DFT results

orthorhombic Ba2SnS4 in No. 40; r2SCAN+D3(BJ); formation energy: -1.77 eV/atom